DFT results

We ran r2SCAN meta-GGA on B on Si's site next to F on C's site in 4H-SiC in P63mc (in its lowest form at each charge) (remark: not checked against measurements) and found that its relaxation volume ΔV_rel of the 0 charge state is -1.1 Å^3, its slope of the defect formation energy versus biaxial strain in the (001) plane (tensile positive) for charge state 0 is 119 meV/%, its strain sensitivity of the defect formation energy under [100] uniaxial tensile stress, signed minimum over orientations (q = 0) is -30 meV/% and its maximum ∂E_form/∂ε over orientations, uniaxial tension along [100] with lateral relaxation, charge state 0 is 203 meV/%.
When gaseous HfF4 (10 Pa in 100 Pa N2) is calculated with ωB97M(2)//PBE0-D3(BJ) (remark: not checked against measurements), the equilibrium monomer fraction at 100 °C (log10, fraction of formula units) is -1.6, the equilibrium monomer fraction at 200 °C (log10, fraction of formula units) is -0.1, the equilibrium monomer fraction at 300 °C (log10, fraction of formula units) is 0.0 and the equilibrium monomer fraction at 400 °C (log10, fraction of formula units) is 0.0.
When the reaction Cu(dmap)2* → Cu(CH3N(CH3)CH2C(CH3)O)(dmap)* + H* on Cu(111) (dmap: 1-dimethylamino-2-propoxide) is calculated with harmonic transition-state theory on rev-vdW-DF2 (remark: this method missed its lab check on barriers), the log10 of the forward rate constant in s⁻¹ at 200 °C is 6.4, the log10 of the forward rate constant in s⁻¹ at 300 °C is 7.6, the log10 of the forward rate constant in s⁻¹ at 400 °C is 8.5, the log₁₀(k_−1/s⁻¹), reverse step, per site with θ = 1 for each reacting adsorbate, T = 300 °C is 6.5 and the log10 of the reactive sticking coefficient at 300 °C is 0.0.
We ran LAK on r2SCAN geometries on an O atom (neighbours Ga at 1.80 Å (which has 4 O), Ga at 1.84 Å (3 O), In at 2.21 Å (6 O); 2.9 Å from the defect) at an O vacancy (charge +1; the missing O was bonded to 1 In, 1 Ga and 2 Zn; nearest metals Ga at 1.9 Å, Zn at 2.2 Å, Zn at 2.2 Å, In at 2.9 Å and Ga at 3.2 Å) in amorphous InGaZnO_x (In/Ga/Zn molar ratio 4/2/3) (remark: not checked against measurements; a learned potential made the glass; this form is never the stable one in HSE06) and found that its contact hyperfine parameter for O-17 is -31.9 MHz, its smallest-magnitude ¹⁷O A-tensor principal component is -23.3 MHz, its oxygen-17 principal hyperfine parameter A of intermediate magnitude is -23.5 MHz and its largest-magnitude principal component of the oxygen-17 hyperfine interaction is -48.9 MHz.
When an O atom (bonded to 1 In, 1 Ga and 2 Zn; 2.31 Å from the defect) at an O vacancy (charge +2; the missing O was bonded to 2 In, 1 Ga and 1 Zn; nearest metals In at 2.0 Å, Zn at 2.2 Å, Ga at 2.3 Å, In at 2.7 Å and Zn at 3.3 Å) in amorphous InGaZnO_x (In/Ga/Zn molar ratio 1/3/6) is calculated with LAK on r2SCAN geometries (remark: such values missed their lab check; a learned potential made the glass; includes a lasting rearrangement of the glass), the C_Q(¹⁷O) is -1.50 MHz.
We ran r2SCAN with HSE06 band edges + a hydrogenic model with r2SCAN's band mass on a H interstitial in ZnO (growth conditions chosen to minimise the dopant's formation energy, H chemical potential -0.71 eV referenced to the element) (remark: not checked against measurements) and found that its defect formation energy ΔHD,q (q = 0, EF = EV) is 1.64 eV.
We ran r2SCAN meta-GGA on K on Ga's site in wurtzite GaN in P63mc (net spin 0 μB at charge +2 and 1 μB at charge +1) (remark: the spin is unsure; may be a broken-symmetry spin state; one charge would lose its carrier to a band; this method missed its lab check) and found that its (2+/+) level relative to the valence band maximum is -0.17 eV and its (2+/+) level's depth below the conduction band minimum is 2.53 eV.
When Mg on Hf's site in monoclinic HfO2 in P21/c (charge 0, atom: O with 1 O at 1.50 Å, 1 Mg at 2.06 Å and 1 Hf at 2.19 Å, 2.1 Å from the defect) is calculated with HSE06 ΔSCF on r2SCAN geometries (remark: such values missed their lab check), the O 1s BE shift referenced to the same crystallographic site in the pristine host is 2.27 eV and the ΔEB(O 1s) relative to the perfect-crystal O site average is 2.01 eV.
We ran LAK on r2SCAN geometries on an O atom (bonded to 3 In and 1 Ga; 3.18 Å from the defect) at interstitial H (charge -1; as H on metal; nearest metals In at 1.8 Å, Ga at 2.1 Å, In at 2.3 Å, Ga at 3.3 Å and In at 3.4 Å) in amorphous oxide of In and Ga in the atomic ratio 1:1 (remark: such values missed their lab check; a learned potential made the glass; usually not the lowest form at this charge) and found that its C_Q(¹⁷O) is 2.45 MHz.
When the Li–Os pair (neutral atoms, isolated) (positive sign corresponds to δ+ on Os, lowest electronic state obtained) is calculated with scalar-relativistic r2SCAN, the μ at 0.125 Å separation is 0.22 D, the μ at 0.15 Å separation is 0.26 D, the μ at 0.2 Å separation is 0.34 D, the μ at 0.25 Å separation is 0.40 D, the μ at 0.3 Å separation is 0.88 D and the μ at 0.35 Å separation is 1.08 D.
When tetragonal (P42/nmc) Hf0.5Zr0.5O2 with V on 12.5% of the cation sites and compensating vacancies on 3.12% of the cation sites (stress-free, one quasi-random Zr14Hf13V4O64 cell) is calculated with r2SCAN+rVV10 (remark: the tetragonal cell is distorted, and is tetragonal only on average), the mean Born dynamical charge of V is 5.00 e, the mean Born dynamical charge of Hf is 5.38 e, the mean Born dynamical charge of Zr is 5.42 e and the mean Born dynamical charge of O is -2.59 e.
We ran r2SCAN+rVV10 on rescaled r2SCAN geometries on a neutral missing N atom in VN in P-6m2 (N chemical potential set to that of the pure element) (remark: not checked against measurements) and found that its formation energy E_f is 4.07 eV.